crystal & space group & functional & κ$_{L}$ along the highest-κ$_{L}$ direction (HSE06, 300 K) [W m-1 K-1] \\
\hline
orthorhombic Sc$_{2}$TiO$_{5}$ & Pnma, #62 & HSE & 7.29 \\
monoclinic Al$_{4}$TiO$_{8}$ & C2/m, #12 & HSE & 30.69 \\